Calculated properties

DFT (r2SCAN) run on Rh (space group Fm-3m), free-standing 1.14 nm thick (100) film, 6 atomic layers, with 6.9 Cl atoms/nm² adsorbed in an ordered layer on the top face (remark: magnetic here, unlike the bulk, perhaps spuriously; functionals differ widely on its moments) finished: largest local magnetic moment on any atom = 0.34 μB, lowest site magnetic moment (largest moment taken as positive) = -0.06 μB, sum of local magnetic moments per 13-atom cell = 1.04 μB
DFT (r2SCAN) run on GaN (space group P63mc), cleavage along a (10-10) plane decorated with H interstitials, wurtzite structure, 6.04 H per nm² or 1 per primitive cell of the plane, neutral cell, cut between atomic planes 1.84 Å apart, with Ga and N outermost on both sides finished: max. atomic magnetic moment (rigid opening displacement δ = 0.25 Å) = 0.16 μB, max. atomic magnetic moment (rigid opening displacement δ = 0.45 Å) = 0.14 μB, max. atomic magnetic moment (rigid opening displacement δ = 0.65 Å) = 0.12 μB, max. atomic magnetic moment (rigid opening displacement δ = 0.9 Å) = 0.14 μB, max. atomic magnetic moment (rigid opening displacement δ = 1.4 Å) = 0.21 μB, max. atomic magnetic moment (rigid opening displacement δ = 2.2 Å) = 0.24 μB
DFT (r2SCAN) run on NiSi (space group Pnma), free-standing (001) nanofilm (thickness 0.84 nm), 12 atomic layers, both faces Si-terminated and cut 0.59 Å above the next Ni layer (remark: magnetic here, unlike the bulk, perhaps spuriously; another spin state competes) finished: largest local magnetic moment on any atom = 0.06 μB, lowest site magnetic moment (largest moment taken as positive) = 0.00 μB, sum of local magnetic moments per 12-atom cell = 0.34 μB
DFT (r2SCAN) run on Mo (space group Im-3m), cleavage along a (100) plane decorated with N interstitials, 2.52 N per nm² or 1 per 4 primitive cells of the plane, neutral cell, cut between atomic planes 1.58 Å apart (remark: r2SCAN probably overstates the clean faces' magnetism) finished: max. atomic magnetic moment (rigid opening displacement δ = 2.2 Å) = 0.75 μB, largest magnetic moment on any atom after complete rigid separation = 0.70 μB
PBEsol on rescaled r²SCAN geometries run on Ta2Si (space group I4/mcm), free-standing 0.64 nm diameter [001] nanowire, 10 atoms per repeat, as Ta6Si4 (remark: functionals differ widely on its moments) finished: largest local magnetic moment on any atom = 0.05 μB, lowest site magnetic moment (largest moment taken as positive) = -0.05 μB, sum of local magnetic moments per 10-atom cell = 0.00 μB
DFT (r2SCAN) run on Al3Os2 (space group I4/mmm), free-standing [100] NW (diameter 0.63 nm), 7 atoms per repeat, as Al4Os3 (remark: magnetic here, unlike the bulk, perhaps spuriously; functionals differ widely on its moments; another spin state competes) finished: largest local magnetic moment on any atom = 0.43 μB, lowest site magnetic moment (largest moment taken as positive) = -0.10 μB, sum of local magnetic moments per 7-atom cell = 0.61 μB
PBEsol on rescaled r²SCAN geometries run on NbSi2 (space group P6222), free-standing 1.01 nm diameter [0001] nanowire, 36 atoms per repeat, as Nb12Si24 (remark: partly reconstructed from the ideal cut; functionals differ widely on its moments; its moments gain little, and may vanish with more k-points) finished: largest local magnetic moment on any atom = 0.00 μB
DFT (r2SCAN) run on RhSi (space group Pnma), free-standing [010] NW (diameter 1.06 nm), 20 atoms per repeat, as Rh10Si10 (remark: magnetic here, unlike the bulk, perhaps spuriously; functionals differ widely on its moments; another spin state competes; another spin state is nearly tied, and may conduct very differently) finished: largest local magnetic moment on any atom = 0.13 μB, lowest site magnetic moment (largest moment taken as positive) = -0.12 μB, sum of local magnetic moments per 20-atom cell = 0.20 μB
PBEsol on rescaled r²SCAN geometries run on OsSi (space group Pm-3m), free-standing 1.18 nm diameter [110] nanowire, 36 atoms per repeat, as Os18Si18 (remark: functionals differ widely on its moments; its moments gain little, and may vanish with more k-points) finished: largest local magnetic moment on any atom = 0.00 μB
DFT (r2SCAN) run on AlSc (space group Pm-3m), free-standing [100] NW (diameter 1.08 nm), 16 atoms per repeat, as Al8Sc8 (remark: magnetic here, unlike the bulk, perhaps spuriously; functionals differ widely on its moments; its moments gain little, and may vanish with more k-points) finished: largest local magnetic moment on any atom = 0.11 μB, lowest site magnetic moment (largest moment taken as positive) = -0.11 μB, sum of local magnetic moments per 16-atom cell = 0.00 μB
DFT-PBEsol run on Ni (space group Fm-3m), free-standing 1.4 nm thick (111) film, 7 atomic layers finished: largest local magnetic moment on any atom = 0.66 μB, lowest site magnetic moment (largest moment taken as positive) = 0.61 μB, sum of local magnetic moments per 7-atom cell = 4.49 μB
DFT (r2SCAN) run on Cu (space group Fm-3m), cleavage along a (111) plane doped with Ru at Cu sites, 6.03 Ru per nm² or 1 per 3 primitive cells of the plane, neutral cell, cut between atomic planes 2.06 Å apart finished: max. atomic magnetic moment (rigid opening displacement δ = 0.25 Å) = 0.93 μB, max. atomic magnetic moment (rigid opening displacement δ = 0.45 Å) = 1.06 μB, max. atomic magnetic moment (rigid opening displacement δ = 0.65 Å) = 1.21 μB, max. atomic magnetic moment (rigid opening displacement δ = 0.9 Å) = 1.33 μB, max. atomic magnetic moment (rigid opening displacement δ = 1.4 Å) = 1.40 μB, max. atomic magnetic moment (rigid opening displacement δ = 2.2 Å) = 1.39 μB
DFT (r2SCAN) run on CoSi (space group P213), free-standing (100) nanofilm (thickness 1.1 nm), 20 atomic layers, both faces Co/Si-terminated and cut 0.87 Å above the next Co/Si layer, with 5.2 N atoms/nm² adsorbed in an ordered layer on the top face (remark: magnetic here, unlike the bulk, perhaps spuriously; functionals differ widely on its moments; the adsorbed layer is unstable against desorbing as molecules) finished: largest local magnetic moment on any atom = 0.84 μB, lowest site magnetic moment (largest moment taken as positive) = -0.22 μB, sum of local magnetic moments per 21-atom cell = 2.63 μB
DFT-PBEsol run on Co (space group P63/mmc), cleavage through a sheet of La on Co sites in the (0001) plane, 4.78 La per nm² or 1 per 4 primitive cells of the plane, neutral cell, cut between atomic planes 1.98 Å apart finished: max. atomic magnetic moment (rigid opening displacement δ = 0.25 Å) = 1.70 μB, max. atomic magnetic moment (rigid opening displacement δ = 0.45 Å) = 1.74 μB, max. atomic magnetic moment (rigid opening displacement δ = 0.6 Å) = 1.77 μB, max. atomic magnetic moment (rigid opening displacement δ = 0.65 Å) = 1.78 μB, max. atomic magnetic moment (rigid opening displacement δ = 0.9 Å) = 1.80 μB, max. atomic magnetic moment (rigid opening displacement δ = 1.4 Å) = 1.82 μB
RPBE on rescaled r²SCAN geometries run on AlTi (space group P4/mmm), free-standing (111) nanofilm (thickness 2.31 nm), indices of the four-atom cell, 10 atomic layers (remark: a lower magnetic state may have been missed; functionals differ widely on its moments) finished: largest local magnetic moment on any atom = 0.91 μB, lowest site magnetic moment (largest moment taken as positive) = -0.09 μB, sum of local magnetic moments per 20-atom cell = 1.92 μB
PBEsol on rescaled r²SCAN geometries run on AlRu (space group Pm-3m), free-standing [111] NW (diameter 0.44 nm), 6 atoms per repeat, as Al3Ru3 finished: largest local magnetic moment on any atom = 0.70 μB, sum of local magnetic moments per 6-atom cell = 2.04 μB
PBEsol on rescaled r²SCAN geometries run on Mo3Si (space group Pm-3n), free-standing 0.96 nm diameter [100] nanowire, 24 atoms per repeat, as Mo18Si6 finished: largest local magnetic moment on any atom = 0.19 μB, lowest site magnetic moment (largest moment taken as positive) = -0.02 μB, sum of local magnetic moments per 24-atom cell = 1.11 μB
DFT (r2SCAN) run on Al2O3 (space group R-3c), cleavage along a (01-12) plane doped with Ca at Al sites, corundum-type structure, 2.05 Ca per nm² or 1 per 2 primitive cells of the plane, neutral cell, cut between atomic planes 1.35 Å apart, with O outermost on both sides finished: max. atomic magnetic moment (rigid opening displacement δ = 0.25 Å) = 0.41 μB, max. atomic magnetic moment (rigid opening displacement δ = 0.4 Å) = 0.40 μB, max. atomic magnetic moment (rigid opening displacement δ = 0.45 Å) = 0.39 μB, max. atomic magnetic moment (rigid opening displacement δ = 0.65 Å) = 0.38 μB, max. atomic magnetic moment (rigid opening displacement δ = 0.9 Å) = 0.36 μB, max. atomic magnetic moment (rigid opening displacement δ = 1.4 Å) = 0.33 μB
DFT (r2SCAN) run on AsGa (space group F-43m), cleavage along a (110) plane decorated with H interstitials, 4.4 H per nm² or 1 per primitive cell of the plane, neutral cell, cut between atomic planes 2.00 Å apart, with Ga and As outermost on both sides (remark: the guests' form in the crystal is probably only metastable) finished: max. atomic magnetic moment (rigid opening displacement δ = 0.45 Å) = 0.14 μB, max. atomic magnetic moment (rigid opening displacement δ = 0.65 Å) = 0.10 μB, max. atomic magnetic moment (rigid opening displacement δ = 0.9 Å) = 0.08 μB, max. atomic magnetic moment (rigid opening displacement δ = 1.4 Å) = 0.17 μB, max. atomic magnetic moment (rigid opening displacement δ = 2.2 Å) = 0.18 μB, largest magnetic moment on any atom after complete rigid separation = 0.18 μB
DFT (r2SCAN) run on Zr (space group P63/mmc), decohesion between adjacent (10-11) planes, cut between atomic planes 2.06 Å apart (remark: r2SCAN probably overstates the clean faces' magnetism) finished: max. atomic magnetic moment (rigid opening displacement δ = 0.6 Å) = 0.15 μB, max. atomic magnetic moment (rigid opening displacement δ = 0.8 Å) = 0.20 μB, max. atomic magnetic moment (rigid opening displacement δ = 0.99 Å) = 0.20 μB, max. atomic magnetic moment (rigid opening displacement δ = 1.05 Å) = 0.20 μB, max. atomic magnetic moment (rigid opening displacement δ = 3.6 Å) = 0.13 μB, largest magnetic moment on any atom after complete rigid separation = 0.23 μB